First-principles data

Task: estimate the PBEsol0 result for a C-for-N substitution (next to 4 Al) in trigonal InAlN2 (space group P3m1) (x_C = 25%).
Answer: calculated highest occupied to lowest unoccupied eigenvalue gap 0.000 eV